First-principles data

With DD-r2SCAN, we obtain for In(P) in indium phosphide (total magnetic moment 2 μB for q = 0 and 1 μB for q = -1) a transition level above valence band (0/-1) of 1.02 eV and a transition level below conduction band (0/-1) of 0.46 eV.
With r2SCAN with HSE06 band edges, we obtain for Mg(i) in Aurivillius-phase strontium bismuth tantalate (Cmc21) (remark: a lower state may be missing; the host's gap is unsure; the carriers probably lie mostly on the host's atoms) a transition level above valence band (+2/0) of 3.70 eV and a transition level below conduction band (+2/0) of 0.07 eV.